Computed values

When the etch step (*NH)(*O)SiF2 + HF(g) + H2O(g) → (*O)SiF3···*NH2 + H2O(g) (HF adding across the Si-N back bond, with H2O as the proton's relay; once the site has reacted with 1 HF) on amorphous Si$_2$N$_2$O with NH$_2$, OH and NH surface densities of 1.7, 3.4 and 3.4 nm⁻², respectively (reactant geometry at the Si center: r(Si-F) = 1.58, 1.60 Å, r(Si-O) = 1.62 Å, r(Si-N) = 1.68 Å, in-plane cell area 1.18 nm²) is calculated with r2SCAN+rVV10 (remark: one patch of a glass that a learned potential made; one site of one small amorphous model; the surface is metastable, as it has a lower form), the q$_{Hirshfeld}$(reacting N, TS) is -0.28 e, the q$_{Hirshfeld}$(reacting F, TS) is -0.22 e and the q$_{Hirshfeld}$(reacting O, TS) is -0.13 e.